{"formula": "a-In-Zn-O (cation ratio In:Zn = 1:3)", "case": "O atom (bonded to 4 Zn; 2.61 Å from the defect) at an O vacancy with one H 2.5 Å away (charge -1; as H on metal; the missing O was bonded to 1 In and 3 Zn; the metals nearest to the vacant site are Zn at 1.5 Å, Zn at 1.7 Å, In at 2.1 Å, Zn at 2.1 Å and Zn at 3.1 Å)", "xc": "r2SCAN", "remark": "not checked against measurements; a learned potential made the glass; it may ionize in a larger cell; metals trap two of the electrons, and in HSE06 such forms are almost never as stable as charge +1; without the cell's charged background, about 0.2 eV higher per unit of positive charge; with the core hole its sign may differ", "initial-state ΔBE(O 1s) vs. the O mean in the defect-free film [eV]": 0.52, "O 1s BE shift (initial state only, same atom, defective minus pristine) [eV]": -0.08}
{"formula": "dual cation-doped m-HfO2 (P21/c) with Al on 3.12% and Y on 3.12% of cation sites and charge-compensating vacancies on 1.56% of O sites", "case": "fully relaxed Hf30AlYO63 supercell, one special quasi-random structure", "xc": "r2SCAN+rVV10", "average AIM (Bader) charge of Al [e]": 2.59, "average AIM (Bader) charge of Hf [e]": 2.72, "average AIM (Bader) charge of Y [e]": 2.24, "average AIM (Bader) charge of O [e]": -1.37}
{"formula": "second transition state in the aqueous cleavage of the Si-C bond of SiF3-CH2SiH3 (a cluster model of SiC or SiCO) by water (helped by ethylenediamine)", "case": "3 further explicit waters, etchant at 1 mol/L, associative path; at this point: Si-O forms and H transfer", "xc": "ωB97M-V/SMD//B3LYP-D4", "Si(central)–C(leaving) Wiberg index": 0.69, "central Si atomic charge (IAO) [e]": 1.84, "partial charge on the leaving carbon from intrinsic atomic orbital analysis [e]": -1.09, "Wiberg index for the partially formed Si-O bond": 0.34}
{"formula": "baddeleyite (zirconium oxide)", "case": "defect pair of substitutional Ti on the Zr site and substitutional N on the O site, charge 0, spin 1/2, on the O site with 3 Zr at a mean 2.09 Å, about C1 symmetry, nucleus: Ti with 6 O at 1.86 to 2.35 Å and 1 N at 1.96 Å, part of the defect, 1.96 Å from the atom with the most spin", "xc": "PBEsol on HSE06 geometries", "remark": "not checked against measurements; this charge is never the stable one", "nuclear quadrupole coupling constant CQ of ⁴⁷Ti [MHz]": -31.1}
{"formula": "gaseous Mg(NH2)", "case": "name: amidomagnesium", "xc": "binary-encounter-Bethe (BEB) theory on G0W0 levels//ωB97X-D3(BJ)", "remark": "not checked against measurements", "E(σ_max) for electron-impact ionization [eV]": 54}
{"formula": "the reaction Ti(C6H6)* → Ti* + C6H6* on Si/Ti-terminated C54-TiSi2(131) (axes a < b < c)", "xc": "harmonic transition-state theory on RPBE//rev-vdW-DF2", "remark": "a much lower path may exist; only an estimate, as no saddle converged", "log₁₀ of the forward rate constant kf (s⁻¹) at 200 °C": -2.1, "log₁₀ of the forward rate constant kf (s⁻¹) at 300 °C": 0.6, "log₁₀ of the forward rate constant kf (s⁻¹) at 400 °C": 2.6, "log10 of the reverse reaction rate per site in s⁻¹ at unit coverages and 300 °C": 11.7}
{"formula": "AlOs", "sg": "Pm-3m, No. 221", "case": "Mn diffusing by the vacancy mechanism, at an Os lattice site with a paired Os vacancy, rich limits bounded by the pure elements or by spontaneously forming vacancies, no competing compounds included", "xc": "RPBE on r2SCAN geometries", "remark": "the same calculation in r2SCAN missed its lab check; an upper bound; diffusion in real samples may be far faster", "diffusion activation energy at the equilibrium vacancy concentration under Os-rich conditions [eV]": 3.97, "diffusion activation energy at the equilibrium vacancy concentration under Al-rich conditions [eV]": 3.24}
{"formula": "ordered Hf0.5Zr0.5O2", "sg": "Pc, No. 7", "case": "defect pair of substitutional N on the O site and substitutional C on the O site, polar o-phase, Hf and Zr on alternate (001) planes, charge state -1, O_4c and O_3c sites, point group C1", "xc": "HSE06 at r2SCAN's lattice", "N-C bond distance at the defect site [Å]": 1.509}
{"formula": "Cl/Ru(10-10) with 6.5 Cl atoms nm⁻² adsorbed on the originally clean surface", "case": "removal of one surface atom as RuCl3(g), simulation cell with a 0.92 nm² cross-section parallel to the surface", "xc": "r2SCAN+rVV10", "remark": "not checked against measurements; an upper bound; r2SCAN+rVV10's magnetism here may be an artefact", "E_removal (easiest site found, any ligands from the surface) [eV]": 8.56}
{"formula": "polar o-HfO2 with 6.25% of the cations replaced by Nd and 1.56% of the O sites left vacant as compensation", "case": "coherently strained (001) film, 0% biaxial, disorder represented by one Hf30Nd2O63 quasirandom cell, single ferroelectric domain, 1-axis long, 3-axis parallel to the fluorite-referenced polarization", "xc": "r2SCAN+rVV10", "remark": "not checked against measurements", "second-order elastic constant C11 [GPa]": 375, "second-order elastic constant C22 [GPa]": 384, "second-order elastic constant C33 [GPa]": 381, "second-order elastic constant C23 [GPa]": 127, "second-order elastic constant C13 [GPa]": 114, "second-order elastic constant C12 [GPa]": 146}
{"formula": "zirconium diboride", "sg": "P6/mmm, No. 191", "case": "cleavage fracture on (10-11) planes, crystallizing in an AlB2-type lattice", "xc": "r2SCAN", "remark": "this method missed its lab check; leaves out plastic flow and lattice trapping", "ideally brittle (Griffith) mode I toughness, minimised over crack front orientation [MPa m^0.5]": 1.76, "Griffith K_Ic for the toughest crack-front direction [MPa m^0.5]": 1.84}
{"formula": "gas-phase reaction RuCp2 + Si(OH)(OSiH3)3 → RuCp(OH) + Si(OSiH3)3(cyclo[CHCHCHCHCH])", "case": "second reactant: a molecular model of a lone silanol; surface modeled: silica", "xc": "ωB97X-D3(BJ)", "Ru–C interatomic distance for the bond that reacts in the first reactant [Å]": 2.17, "BO_Mayer(Ru–C) of the reacting bond in reactant 1": 2.44, "Hirshfeld partial charge on the Ru atom of the first reactant [e]": 0.30, "d(Si–O) of the reacting bond in the second reactant [Å]": 1.63, "Mayer bond order (MBO) of the reactive Si–O bond in the second reactant": 1.34, "Si Hirshfeld charge (reaction site, second reactant) [e]": 0.61}
{"formula": "sapphire (aluminium oxide)", "case": "defect pair of an interstitial Cu atom and substitutional C on the O site, charge 0, C1 symmetry, local vibrational mode: the 2nd highest of 2", "xc": "PBEsol at r2SCAN's lattice", "remark": "its lab check passed, but had no case like this; may lie within the host's longitudinal optical band", "harmonic frequency [cm⁻¹]": 877}
{"formula": "m-hafnium dioxide", "case": "defect pair of substitutional W on the Hf site and substitutional Si on the Hf site, total spin moment of 2 μB in the -2 charge state and 1 μB in the -3 charge state, with a metastable structure in the -2 charge state", "xc": "HISS", "remark": "the pair isn't bound at some charges; this method missed its lab check", "E(2-/3-) - E_VBM [eV]": 6.14, "E_CBM - E(2-/3-) [eV]": 0.44}
{"formula": "non-crystalline In–Ga–Zn oxide with [In]:[Ga]:[Zn] = 1:3:6", "case": "O atom (neighbours Zn at 1.90 Å (which has 4 O), Zn at 1.97 Å (4 O), In at 2.11 Å (6 O)), quenched, defect-free, sample ID 8, 1 eV broadening applied, energy calibrant: measured ZnO peak", "xc": "r2SCAN with a full core hole", "remark": "such values missed their lab check; a learned potential made the glass", "oxygen K-edge XAS onset (0.25 Mb cross-section threshold) [eV]": 531.53, "spectral centroid Ec of the oxygen K-edge absorption in the range 528 to 548 eV [eV]": 538.23, "E_peak of the O K-edge absorption (single peak) [eV]": 533.5}
{"formula": "bare Ge(100), with buckled dimers (p(2×2))", "case": "band of the symmetric C-H stretch of CH3 bonded to C (4 modes per cell) at the reacting site after the step Hf(NEtMe)4 → Hf(NEtMe)3* + NEtMe*, 1.3 nm² cell", "xc": "PBEsol", "remark": "another conformer than in r2SCAN+rVV10; the product may have lower forms", "d_avg of the bonds involved in the stretching mode [Å]": 1.105}